First-principles data

crystal & symmetry & system & functional & remark & result & experimental value \\
\hline
tetragonal Ba$_3$FeSbO$_7$ & No. 107 & - & derived from the RPA on the spins' coupling (on r2SCAN+U's orbitals) & - & E$_{FM}$ − E$_{AFM}$ for the lowest antiparallel configuration (RPA) 143 meV per magnetic atom & - \\
orthorhombic ScMn$_2$ & No. 63 & - & DFT-r2SCAN & - & density 5.12 g/cm^3; decomposition energy (negative if stable) 7 meV per atom; crystal binding energy relative to isolated atoms 3.63 eV per atom; electronic DOS g(E$_F$) 0.76 per eV per atom & - \\
tetragonal CaScSb & No. 139 & - & DFT-r2SCAN & - & density 4.14 g/cm^3; decomposition energy (negative if stable) -5 meV per atom; crystal binding energy relative to isolated atoms 3.89 eV per atom; electronic DOS g(E$_F$) 0.48 per eV per atom & - \\
monoclinic Sr$_9$Cu$_2$Zn$_4$O$_{14}$ & No. 12 & - & DD-r2SCANH with spin-orbit coupling & - & bandgap difference (lowest direct − fundamental, DD-r2SCANH) 0.16 eV & - \\
TiO(SO4) & Pnma & - & DFT-r2SCAN & - & density 2.77 g/cm^3; decomposition energy (negative if stable) 7 meV per atom; crystal binding energy relative to isolated atoms 5.31 eV per atom & TiO(SO4) (orthorhombic, Pmn21): density = 2.96 g/cm³ \\
AlAsO3 & R-3 & - & DFT-HSE06 & - & calculated E$_g$ 5.2 eV & - \\
Ba2MgH6 & P-3m1 & - & r2SCAN+rVV10 & - & density 4.05 g/cm^3; decomposition energy (negative if stable) -28 meV per atom; crystal binding energy relative to isolated atoms 2.85 eV per atom & - \\
Bi2SeS2 & Pnma & - & rev-vdW-DF2 & - & E$_{form}$ -0.4 eV per atom & - \\
tetragonal Ba$_4$Sr$_3$Mg & No. 123 & - & DFT-r2SCAN & - & E$_{form}$ 0.0 eV per atom & - \\
Hf2VC3 & Immm & - & DFT-r2SCAN & - & mean atomic volume 11 Å^3/atom & - \\
Ca2As & I4/mmm & (100) surface & DFT-r2SCAN & - & work function Φ 2.7 eV & - \\
hexagonal SrHg$_5$ & No. 191 & - & DFT-r2SCAN & - & E$_{form}$ -0.2 eV per atom & - \\
orthorhombic Sc$_3$Co$_2$Si$_3$ & No. 63 & (010)-oriented surface & DFT-r2SCAN & - & E$_{surf}$ 1.4 J m-2 & - \\
tetragonal NaAu$_4$F$_5$ & No. 87 & (130)-oriented surface & r2SCAN+rVV10 & - & E$_{surf}$ 0.3 J m-2 & - \\
tetragonal Ti$_4$Os$_3$Be & No. 123 & - & DFT-r2SCAN & - & magnetization M 0.0 μB per atom & - \\
monoclinic Sr$_2$CoRuO$_6$ & No. 12 & - & r2SCAN+U & - & largest local moment 2.92 Bohr magnetons; μ_0M_s 0.00 T; energy advantage of parallel spin alignment over the best alternative arrangement -66 meV per magnetic atom & - \\
tetragonal RbGa$_3$ & No. 119 & - & DFT-HSE06 & - & calculated smallest direct band-gap energy E$_g$,dir 0.79 eV; calculated band-gap energy (incl. SOC) 0.57 eV & - \\
tetragonal CuCrTeO$_6$ & No. 102 & pair: Cr Cu & a learned potential & - & energy cost of the most favorable two-atom site exchange from a machine learning interatomic potential, in cells relaxed by that potential and not by DFT 0.33 eV; machine-learned potential energy difference, lowest competing ordering minus the given structure, in cells relaxed by that potential and not by DFT (smallest cells, or any size if clearly below that structure) 8 meV per atom & - \\
Ca2Pd3Cu & R-3m & (01-12) surface & DFT-r2SCAN & - & E$_{surf}$ 1.1 J m-2 & - \\
Nd6UO12 & R-3 & - & DFT-r2SCAN & - & mean atomic volume 16 Å^3/atom & - \\
cubic Y$_{12}$Ni$_6$Pb & No. 204 & (211)-oriented surface, ISPIN = 1 & DFT-PBEsol & - & E$_{surf}$ 1.2 J m-2 & - \\
rhombohedral Hf$_4$C$_3$ & No. 166 & - & DFT-r2SCAN & - & magnetization M 0.0 μB per atom & - \\
rhombohedral SrCoF$_6$ & No. 166 & - & the RPA on formation and cohesion (on r2SCAN's orbitals) & from ferromagnetic hcp Co and F2 molecules & formation energy in the random phase approximation -2.61 eV per atom & - \\
orthorhombic ZrSn$_2$Se$_4$ & No. 55 & - & r2SCAN+rVV10 & - & mean atomic volume 29 Å^3/atom & - \\
tetragonal Sc$_4$GeS$_2$ & No. 141 & - & DFT-r2SCAN & - & E$_{form}$ -1.5 eV per atom & - \\
monoclinic GaAlAsP & No. 9 & - & DFT-r2SCAN & - & bulk modulus 81 GPa & - \\
trigonal ZrVCl$_6$ & No. 162 & - & DFT-HSE06 & - & calculated E$_g$ 2.5 eV & - \\
monoclinic BaSI & No. 12 & - & derived from diffusion Monte Carlo on cohesion (with LDA's fixed nodes) and from the RPA on formation and cohesion (on r2SCAN's orbitals) & - & RPA underestimation of the cohesive energy 0.17 eV per atom & - \\
tetragonal Sc$_5$AlSe$_4$ & No. 87 & - & derived from r2SCAN and from the RPA on formation and cohesion (on r2SCAN's orbitals) & - & ΔE$_f$(RPA) − ΔE$_f$(DFT) 0.055 eV per atom & - \\
orthorhombic Ti$_6$MnRu$_5$ & No. 71 & (013)-oriented surface, ISPIN = 1 & DFT-r2SCAN & - & work function Φ 3.8 eV & - \\
monoclinic SbAs$_3$Te$_6$ & No. 11 & - & r2SCAN+rVV10 & - & density 5.90 g/cm^3; decomposition energy (negative if stable) 31 meV per atom; crystal binding energy relative to isolated atoms 2.71 eV per atom & - \\
orthorhombic CaTi$_2$SnO$_6$ & No. 25 & - & DFT-r2SCAN & - & bulk modulus 76 GPa & - \\